First-principles data

PBE0@PBE run on ZnSiO3 (space group C2/m), neutral O vacancy (2-fold site), 30-atom cell finished: calculated maximum gap around the Fermi energy = 4.752 eV, calculated HOMO-LUMO gap = 4.752 eV
PBEsol run on Mo3SeS5, ultrathin sheet (remark: doubtful: it includes the strain energy of another functional's geometry) finished: enthalpy of mixing from the two-dimensional end members MoSe2 and MoS2 of the same structure type = -0.674 meV atom⁻¹
PW91 run on CsKZnS2O6 (space group #160) finished: volume = 16 Å³ per atom
LDA run on CsPbBrCl2 (space group #123) finished: electron effective mass = 0.17 m0
r²SCAN run on Fe3Co2, (0001) thin film, thickness ≈ 8 Å, indexed as {111} in the underlying cubic cell finished: workfunction = 4.4 eV
PBEsol run on MgTa2O6 (space group P42/mnm), (001) surface, 9.2 Å film finished: conduction band minimum below the vacuum level = 5.0 eV
r²SCAN run on HfTa2ZrSi4 (space group Pmm2), neutral Hf vacancy, 32-atom cell finished: average outward breathing displacement of the defect's nearest neighbours = -0.065 Å, maximum host-atom displacement Δr_max = 0.249 Å
WC run on rock-salt NaCl, (110) slab, 14.1 Å thin film finished: calculated minimum direct energy gap = 4.334 eV; vs experimental value: bulk NaCl (NaCl structure, Fm-3m): band gap 8.5 eV (approximate value)